DFT results

formula & symmetry & case & theory & average volume per atom [Å^3/atom] \\
\hline
IrFeTi$_{2}$ & Fm$\bar{3}$m & - & optPBE-vdW & 14.3 \\
AlAuHf$_{2}$ & I4/mmm & - & PBEsol & 18.3 \\
Cu$_{3}$MgBa$_{2}$Sb$_{2}$P$_{2}$ & Pm & 2:2 superlattice & PET-OMAD-S (machine-learned potential) & 21.3 \\
ordered NaSrZn$_{0.5}$Hg$_{0.5}$Bi & P$\bar{4}$m2 & 1:1 superlattice & PET-MAD-S 1.6 (machine-learned potential) & 30.6 \\